Simulation summary

Crystal; Symmetry; Theory; Bulk modulus [GPa]
trigonal Au7In3Sn2Bi3; P3m1; PET-MAD-S 1.6 (machine-learned potential); 64